Computed values

| formula | symmetry | functional | remark | result |
|---|---|---|---|---|
| La<sub>6</sub>TeO<sub>12</sub> | R-3, no. 148 | HSE06 | - | theoretical min. direct gap 4.72 eV |
| Y<sub>4</sub>Rh<sub>3</sub>PtSbTe<sub>3</sub> | R3m, no. 160 | HSE06 | - | theoretical min. direct gap 0.64 eV |
| La5Bi3O8Se4 | Amm2 | HSE06 | - | theoretical min. direct gap 3.06 eV; density ρ 7.45 g/cm³ |
| MgIn<sub>2</sub>SnAs<sub>4</sub> | I-42m, no. 121 | HSE06 | - | theoretical min. direct gap 0.92 eV |
| BaWO<sub>3</sub>F<sub>2</sub> | Pbcm, no. 57 | r2SCAN | - | theoretical min. direct gap 4.32 eV; theoretical band gap in the presence of spin-orbit coupling 4.16 eV |
| Lu<sub>2</sub>ScGaO<sub>6</sub> | P2<sub>1</sub>/c, no. 14 | HSE06 | - | theoretical min. direct gap 6.50 eV |
| GaAl<sub>2</sub>SI<sub>5</sub> | P-1, no. 2 | HSE06 | - | theoretical min. direct gap 3.90 eV |
| HoNb<sub>3</sub>O<sub>6</sub> | P6<sub>3</sub>22, no. 182 | HSE06 | 4f levels left out | theoretical min. direct gap 2.19 eV |
| Sb4Te4SeS | R-3m | HSE06 | - | theoretical min. direct gap 0.40 eV |
| CaMg<sub>2</sub>P<sub>2</sub> | P-3m1, no. 164 | HSE06 | - | theoretical min. direct gap 3.19 eV; density ρ 2.32 g/cm³; energy relative to competing phases -108 meV atom⁻¹ |
| CdIn<sub>3</sub>AsSe<sub>4</sub> | R3m, no. 160 | HSEsol | - | theoretical min. direct gap 1.69 eV; density ρ 5.16 g/cm³; energy relative to competing phases 13 meV atom⁻¹ |
| FeTaTe3 | P21/m | HSE06 | - | theoretical min. direct gap 0.47 eV |